First-principles data

## K₂MnSe₂O₇ (P4̄2₁m)
PBE+U results
net spin moment: 0.0 μB per atom

## NaMnCl4 (Cmmm)
PBEsol results
formation energy: -1.2 eV atom⁻¹